[Au(C2H3O2)(OH)]⁻(aq), linear, singlet, ligand bound by 1 carboxyl O; ligand, in any protonation state: acetate
functional: ωB97M-V/SMD//B3LYP-D4 with no outer waters
intrinsic atomic orbital charge on Au: 0.46 e
intrinsic atomic orbital charge on the acetate ligand: -0.76 e
intrinsic atomic orbital charge on the hydroxide ligand: -0.70 e
intrinsic atomic orbital charge on the most positive H: 0.378 e